DFT results

| compound | symmetry | system | theory | remark | result |
|---|---|---|---|---|---|
| IrCaO3 | - | (001)-cut slab, thickness: approx. 10 Å | PBEsol | - | lattice parameter along the a axis 5.620 Å; lattice parameter b 7.610 Å; average nearest-neighbor distance 2.025 Å; distance between the outermost atomic planes 9.690 Å |
| beta-W-type InNb3 | - | Cr_{Nb} center, sublattice concentration 1/24 | PBEsol | - | lattice parameter along the a axis 5.247 Å; average distance from the impurity site to the 14 nearest atoms 3.037 Å; lattice volume change on a per-atom basis -0.741 % |
| AuO | P21/c | N substituting for O, 1 in 16 | HSE06 | - | lattice parameter along the a axis 5.891 Å; lattice parameter b 3.884 Å; unit cell dimension c 5.584 Å; average distance from the impurity site to the 3 nearest atoms 1.961 Å; lattice volume change on a per-atom basis 0.667 % |
| VRbCl6 | Imm2 | - | PBEsol | - | lattice parameter along the a axis 6.883 Å; lattice parameter b 6.909 Å; unit cell dimension c 9.719 Å; theoretical density 2.509 g/cc; average nearest-neighbor distance 2.403 Å; average bond length from Rb to its 12 closest atoms 3.449 Å |
| Pt3PdS4 | P42/m | - | r2SCAN | - | lattice parameter along the a axis 6.444 Å; unit cell dimension c 6.612 Å |
| Sn2Ta | P3112 | - | r2SCAN | - | lattice parameter along the a axis 5.371 Å; unit cell dimension c 7.404 Å |
| GaSn2CuO4 | C2/m | - | r2SCAN | - | lattice parameter along the a axis 11.81 Å; lattice parameter b 3.233 Å; unit cell dimension c 6.101 Å |
| MoTaN | P4/nmm | La_{Ta} center, 12.5% La doping | r2SCAN | - | lattice parameter along the a axis 3.135 Å; unit cell dimension c 7.851 Å; average distance from the impurity site to the 5 nearest atoms 2.394 Å; lattice volume change on a per-atom basis 4.263 % |
| Cu7SrO12 | Im-3 | Ni_{Cu} center (4-fold site), sublattice concentration 1/14 | r2SCAN | - | lattice parameter along the a axis 7.252 Å; average distance from the impurity site to the 4 nearest atoms 1.855 Å; lattice volume change on a per-atom basis -0.093 % |
| Y2NiN2 | I4/mmm | - | r2SCAN | - | lattice parameter along the a axis 3.448 Å; unit cell dimension c 12.00 Å |
| ThSb | - | (110)-cut slab, thickness: approx. 11 Å | PBEsol | - | lattice parameter along the a axis 3.809 Å; lattice parameter b 5.386 Å; average nearest-neighbor distance 3.233 Å; distance between the outermost atomic planes 8.305 Å |
| Ba3Cu2O5 | - | (010) film, about 8 Å thick (on the ordered crystal's own axes) | PBEsol | - | lattice parameter along the a axis 3.770 Å; lattice parameter b 20.76 Å; average nearest-neighbor distance 2.093 Å; distance between the outermost atomic planes 6.812 Å |
| ZnSr2Sb2 | Cmc21 | Al_{Zn} center, sublattice concentration 1/6 | r2SCAN | - | lattice parameter along the a axis 4.719 Å; lattice parameter b 17.41 Å; unit cell dimension c 7.909 Å; average distance from the impurity site to the 4 nearest atoms 2.794 Å; lattice volume change on a per-atom basis 0.414 % |
| CoK5SeO2 | P4/mmm | - | r2SCAN | - | lattice parameter along the a axis 5.295 Å; unit cell dimension c 8.729 Å |
| Zr2Co3Al | P63/mmc | - | r2SCAN | - | lattice parameter along the a axis 5.075 Å; unit cell dimension c 7.618 Å |
| Zr8C3N2 | C2/m | - | r2SCAN | - | lattice parameter along the a axis 11.43 Å; lattice parameter b 6.596 Å; unit cell dimension c 5.746 Å |
| GeO | - | S_{O} center in a sheet, sublattice concentration 1/16 | r2SCAN | - | lattice parameter along the a axis 2.995 Å; lattice parameter b 4.349 Å; distance between the outermost atomic planes 2.630 Å; average distance from the impurity site to the 3 nearest atoms 2.370 Å; areal strain based on area per atom 1.568 % |
| delafossite AgAlO2 | R-3m | Sb substituting for Al, 1 in 16 | r2SCAN | - | lattice parameter along the a axis 2.892 Å; unit cell dimension c 18.78 Å; average distance from the impurity site to the 6 nearest atoms 1.995 Å; lattice volume change on a per-atom basis 2.985 % |
| Zn2Rh4HfSi | P4/mmm | Ga_{Si} center, sublattice concentration 1/4 | r2SCAN | - | lattice parameter along the a axis 4.221 Å; unit cell dimension c 6.278 Å; average distance from the impurity site to the 8 nearest atoms 2.612 Å; lattice volume change on a per-atom basis 0.469 % |
| Ga3InTeSe3 | P1 | - | rVV10 | - | lattice parameter along the a axis 4.013 Å; lattice parameter b 6.923 Å; unit cell dimension c 16.78 Å |
| AlGa2ScN4 | Cmmm | Ge_{Ga} center, sublattice concentration 1/8 | r2SCAN | - | lattice parameter along the a axis 6.024 Å; lattice parameter b 8.536 Å; unit cell dimension c 3.019 Å; average distance from the impurity site to the 6 nearest atoms 2.108 Å; lattice volume change on a per-atom basis 0.976 % |
| MoNb2Se6 | P-1 | - | r2SCAN+D3(BJ) | - | lattice parameter along the a axis 3.439 Å; lattice parameter b 7.484 Å; unit cell dimension c 8.345 Å |
| MoSeTe | P63mc | Sb_{Te} center, 12.5% Sb doping | r2SCAN+rVV10 | - | lattice parameter along the a axis 3.441 Å; unit cell dimension c 13.36 Å; average distance from the impurity site to the 3 nearest atoms 2.768 Å; lattice volume change on a per-atom basis -0.999 % |
| V5Si3 | P63/mcm | Ti_{V} center (15-fold site), sublattice concentration 1/20 | r2SCAN | doubtful | lattice parameter along the a axis 7.097 Å; unit cell dimension c 4.811 Å; average distance from the impurity site to the 15 nearest atoms 2.895 Å; lattice volume change on a per-atom basis 0.527 % |